Calculated properties

The reaction Hf* + 4 F* + Hhfac(g) → Hf vacancy + HfF3(hfac)(g) + HF(g) at a top Hf atom (originally bonded to 6 F) on amorphous-state HfF4 (1.39 nm^2 surface supercell) was studied in ωB97M-V//r2SCAN+rVV10 (remark: r2SCAN+rVV10 missed its lab check on which materials etch; one site of one small amorphous model), where its overall reaction energy per atom removed equals 2.88 eV.
The reaction Mo* + 2 Hhfac(g) → Mo(hfac)2(g) + H2(g) at the added Mo atom (originally bonded to 4 Mo) on adatom-bearing Mo(110) (1.75 nm^2 surface supercell) was studied in RPBE//r2SCAN+rVV10 (remark: not checked against measurements; another spin state is close in energy), where its overall reaction energy per atom removed equals 0.58 eV.
Within RPBE//r2SCAN+rVV10, the reaction Zr* + 4 F* + 2 SiCl4(g) → Zr vacancy + ZrF2Cl2(g) + 2 SiFCl3(g) at a top Zr atom (originally bonded to 6 F) on amorphous-state ZrF4 (1.39 nm^2 surface supercell) (remark: r2SCAN+rVV10 missed its lab check on which materials etch; one site of one small amorphous model) is found to have an overall reaction energy per atom removed of 0.89 eV.
Within HSE06-D3(BJ)//r2SCAN+rVV10, the etch reaction LaF3(s) + H(Me2amd)(g) → LaF2(Me2amd)(g) + HF(g) (Me2amd = N,N'-dimethylacetamidinate) of LaF3 in its bulk form [P-3c1] (remark: only r2SCAN+rVV10 has a lab check's verdict) is found to have an overall reaction energy per atom removed of 4.70 eV.
Within rev-vdW-DF2//r2SCAN+rVV10, the reaction Ti* + 4 F* + Al(CH3)3(g) → Ti vacancy + TiF3(CH3)(g) + AlF(CH3)2(g) at a top Ti atom (originally bonded to 4 O and 2 F) on fluorinated anatase TiO2(101), with 10.3 F per nm² (1.16 nm² cell) (remark: r2SCAN+rVV10 missed its lab check on which materials etch) is found to have an overall reaction energy per atom removed of 2.82 eV.
The reaction Al* + 3 F* + Hacac(g) → AlF2(acac)(g) + HF(g) at the added Al atom (originally bonded to 5 F) on α-AlF3(01-12) plus one AlF3 unit (1.92 nm^2 surface supercell) was studied in ωB97M-V//r2SCAN+rVV10 (remark: r2SCAN+rVV10 missed its lab check on which materials etch), where its overall reaction energy per atom removed equals 2.10 eV.
The reaction Al* + 3 F* + HCOOH(g) → Al vacancy + AlF2(HCOO)(g) + HF(g) at a top Al atom (originally bonded to 2 O and 2 F) on amorphous Al2O3 with 7.2 F per nm² (1.11 nm² cell) was studied in RPBE//r2SCAN+rVV10 (remark: r2SCAN+rVV10 missed its lab check on which materials etch; one patch of a glass that a learned potential made; the surface is metastable, as it has a lower form), where its overall reaction energy per atom removed equals 1.58 eV.
The reaction Ni* + 2 Cl* + 2 THF(g) → Ni vacancy + NiCl2(THF)2(g) at a top Ni atom (originally bonded to 5 Cl) on NiCl2(10-14) facet (1.44 nm^2 surface supercell) was studied in rev-vdW-DF2//r2SCAN+rVV10 (remark: not checked against measurements), where its overall reaction energy per atom removed equals 1.38 eV.